When a single Cl adatom on W(110) is calculated with transition-state theory on RPBE with r2SCAN+rVV10's prefactor (remark: the same calculation in r2SCAN+rVV10 missed its lab check on barriers; only a scale, as the barrier is under 3 kT), the jump rate per path along the easiest diffusion direction at 250 °C is 2.5e+11 s⁻¹ and the jump rate per path along the easiest diffusion direction at 400 °C is 4.7e+11 s⁻¹.
We ran transition-state theory on r2SCAN+rVV10 on an isolated Mo adatom on a pseudomorphic Ir monolayer on Cu(111) (remark: not checked against measurements; the search for paths was incomplete; the added element's arrangement is assumed; the prefactor is assumed, and may be tenfold off) and found that its jump rate per path along the easiest diffusion direction at 25 °C is 360000 s⁻¹, its jump rate per path along the easiest diffusion direction at 100 °C is 1.3e+07 s⁻¹, its jump rate per path along the easiest diffusion direction at 250 °C is 8.2e+08 s⁻¹ and its jump rate per path along the easiest diffusion direction at 400 °C is 8.8e+09 s⁻¹.
We ran transition-state theory on PBEsol with r2SCAN+rVV10's prefactor on a single W adatom on 1L-WS2 (remark: the same calculation in r2SCAN+rVV10 missed its lab check on barriers; the adatom is metastable, as it's lower once it enters or rearranges the surface) and found that its jump rate per path along the easiest diffusion direction at 25 °C is 480 s⁻¹, its jump rate per path along the easiest diffusion direction at 100 °C is 51000 s⁻¹, its jump rate per path along the easiest diffusion direction at 250 °C is 1e+07 s⁻¹ and its jump rate per path along the easiest diffusion direction at 400 °C is 1.9e+08 s⁻¹.
We ran transition-state theory on RPBE with r2SCAN+rVV10's prefactor on a single Cu adatom on Ta(100) (remark: the same calculation in r2SCAN+rVV10 missed its lab check on barriers) and found that its jump rate per path along the easiest diffusion direction at 25 °C is 2700 s⁻¹, its jump rate per path along the easiest diffusion direction at 100 °C is 180000 s⁻¹, its jump rate per path along the easiest diffusion direction at 250 °C is 2.1e+07 s⁻¹ and its jump rate per path along the easiest diffusion direction at 400 °C is 2.9e+08 s⁻¹.
We ran transition-state theory on rev-vdW-DF2 on a single N adatom on bare θ-TaN(0001), ending in Ta (remark: the same calculation in r2SCAN+rVV10 missed its lab check on barriers; a lower route may have been missed) and found that its jump rate per path along the easiest diffusion direction at 25 °C is 770 s⁻¹, its jump rate per path along the easiest diffusion direction at 100 °C is 82000 s⁻¹, its jump rate per path along the easiest diffusion direction at 250 °C is 1.7e+07 s⁻¹ and its jump rate per path along the easiest diffusion direction at 400 °C is 3.3e+08 s⁻¹.
When a single Cu adatom on the Ru(0001) surface whose outermost layer is one-quarter Co is calculated with transition-state theory on r2SCAN+rVV10 with PBEsol's prefactor (remark: not checked against measurements; the added element's arrangement is assumed), the jump rate per path along the easiest diffusion direction at 25 °C is 1.4e+10 s⁻¹ and the jump rate per path along the easiest diffusion direction at 100 °C is 3.8e+10 s⁻¹.
When a single Co adatom on Co(0001) with 25% of the surface-layer atoms replaced by Au is calculated with transition-state theory on RPBE (remark: not checked against measurements; the added element's arrangement is assumed), the jump rate per path along the easiest diffusion direction at 25 °C is 11 s⁻¹, the jump rate per path along the easiest diffusion direction at 100 °C is 2300 s⁻¹, the jump rate per path along the easiest diffusion direction at 250 °C is 1.1e+06 s⁻¹ and the jump rate per path along the easiest diffusion direction at 400 °C is 3.2e+07 s⁻¹.
We ran transition-state theory on rev-vdW-DF2 on a single Ag adatom on bare α-Al2O3(0001) (remark: the same calculation in r2SCAN+rVV10 missed its lab check on barriers; the prefactor is assumed, and may be tenfold off) and found that its jump rate per path along the easiest diffusion direction at 25 °C is 1.3e+11 s⁻¹ and its jump rate per path along the easiest diffusion direction at 100 °C is 3.5e+11 s⁻¹.
We ran transition-state theory on PBEsol with r2SCAN+rVV10's prefactor on a lone Mo ad-atom on Au(111) (remark: the same calculation in r2SCAN+rVV10 missed its lab check on barriers; only a scale, as the barrier is under 3 kT) and found that its jump rate per path along the easiest diffusion direction at 25 °C is 1.4e+11 s⁻¹, its jump rate per path along the easiest diffusion direction at 100 °C is 2.3e+11 s⁻¹, its jump rate per path along the easiest diffusion direction at 250 °C is 4.2e+11 s⁻¹ and its jump rate per path along the easiest diffusion direction at 400 °C is 5.7e+11 s⁻¹.
When a single Au adatom on bare α-quartz SiO2(0001), closed by siloxane bridges is calculated with transition-state theory on HSE06//r2SCAN+rVV10 (remark: the same calculation in r2SCAN+rVV10 missed its lab check on barriers; the prefactor is assumed, and may be tenfold off; only a scale, as the barrier is under 3 kT), the jump rate per path along the easiest diffusion direction at 25 °C is 6.2e+12 s⁻¹, the jump rate per path along the easiest diffusion direction at 100 °C is 7.8e+12 s⁻¹, the jump rate per path along the easiest diffusion direction at 250 °C is 1.1e+13 s⁻¹ and the jump rate per path along the easiest diffusion direction at 400 °C is 1.4e+13 s⁻¹.
When the Cu adatom on pseudomorphic 2 ML Ir/Rh(111) is calculated with transition-state theory on r2SCAN+rVV10 with PBEsol's prefactor (remark: not checked against measurements; the program warned about an electronic state; the slab's magnetism may be an artefact; the added element's arrangement is assumed), the jump rate per path along the easiest diffusion direction at 25 °C is 4.8e+09 s⁻¹, the jump rate per path along the easiest diffusion direction at 100 °C is 1.6e+10 s⁻¹ and the jump rate per path along the easiest diffusion direction at 250 °C is 6.6e+10 s⁻¹.
When a lone F ad-atom on Ag(111) is calculated with transition-state theory on RPBE with r2SCAN+rVV10's prefactor (remark: the same calculation in r2SCAN+rVV10 missed its lab check on barriers; only a scale, as the barrier is under 3 kT), the jump rate per path along the easiest diffusion direction at 100 °C is 2e+11 s⁻¹, the jump rate per path along the easiest diffusion direction at 250 °C is 4.6e+11 s⁻¹ and the jump rate per path along the easiest diffusion direction at 400 °C is 7.3e+11 s⁻¹.
We ran transition-state theory on r2SCAN+rVV10 on a single W adatom on the Mo(110) surface whose outermost layer is one-quarter Al (remark: not checked against measurements; the added element's arrangement is assumed) and found that its jump rate per path along the easiest diffusion direction at 25 °C is 5.1e-15 s⁻¹, its jump rate per path along the easiest diffusion direction at 100 °C is 1.1e-09 s⁻¹, its jump rate per path along the easiest diffusion direction at 250 °C is 0.0013 s⁻¹ and its jump rate per path along the easiest diffusion direction at 400 °C is 3.2 s⁻¹.
When a single Cu adatom on TiN(111), with a full layer of O in the places of the next N, and H on one O in three is calculated with transition-state theory on r2SCAN+rVV10 (remark: this method missed its lab check on barriers; the adatom is only metastable, as it can react with the surface; an idealized termination; only a scale, as the barrier is under 3 kT), the jump rate per path along the easiest diffusion direction at 250 °C is 4e+11 s⁻¹ and the jump rate per path along the easiest diffusion direction at 400 °C is 7.8e+11 s⁻¹.
We ran transition-state theory on PBEsol with r2SCAN+rVV10's prefactor on a lone H ad-atom on Pt(111) (remark: the same calculation in r2SCAN+rVV10 missed its lab check on barriers) and found that its jump rate per path along the easiest diffusion direction at 25 °C is 5.3e+11 s⁻¹.
When a single Al adatom on Al(111) under 1.5% of biaxial tension is calculated with transition-state theory on PBEsol with r2SCAN+rVV10's prefactor (remark: not checked against measurements; only a scale, as the barrier is under 3 kT), the jump rate per path along the easiest diffusion direction at 25 °C is 8.3e+11 s⁻¹, the jump rate per path along the easiest diffusion direction at 100 °C is 1.1e+12 s⁻¹, the jump rate per path along the easiest diffusion direction at 250 °C is 1.6e+12 s⁻¹ and the jump rate per path along the easiest diffusion direction at 400 °C is 1.9e+12 s⁻¹.